PBEsol gives the band of the antisymmetric N-H stretch of NH2 bonded to Si (one mode per cell) at the reacting site after the step N-H* + Hf(NMe2)4 → N-Hf(NMe2)3* + HNMe2 on β-Si3N4(10-10) covered with NH2 (4.5 nm⁻²) and NH (4.5 nm⁻²) (1.3 nm² supercell) (remark: not checked against measurements; the product may have lower forms; rough, from few k-points) an infrared intensity (per cell, summed over both in-plane directions) of 53 km/mol.
r²SCAN+rVV10 predicts that the band of the bend of OH bonded to two Hf (the highest in wavenumber of 4 such; one mode per cell) at the reacting site after the step O-H* + RuCp2 → O-Ru(C5H5)* + CpH on hydroxylated m-HfO2(-111) with 2.3 terminal and 2.3 bridging OH groups per nm² (1.3 nm² supercell) (remark: not checked against measurements; the product may have lower forms) has an infrared intensity (per cell, field normal to the surface) of 0.4 km/mol.
r²SCAN+rVV10 gives the band of the Ru-C stretch of CH bonded to two C and Ru (one mode per cell) at the reacting site before the step O-Ru(C5H5)* + HCOOH → O-Ru(O2CH)* + CpH (earlier: RuCp2 binds at O-H and loses Cp as CpH) on Q³ α-cristobalite SiO2(101) surface (4.9 SiOH nm⁻²) (1.6 nm² supercell) (remark: not checked against measurements; less sure, as it couples to atoms that were held) an infrared intensity (per cell, field normal to the surface) of 0.0 km/mol.
PBEsol gives the band of the antisymmetric deformation of CH3 bonded to C (the higher in wavenumber of 2 such; 2 modes per cell) at the reacting site after the step ZnEt2 → ZnEt* + Et* on Mo(110) (clean) (1.1 nm² supercell) (remark: not checked against measurements; the product may have lower forms) an infrared intensity (per cell, field normal to the surface) of 0.9 km/mol.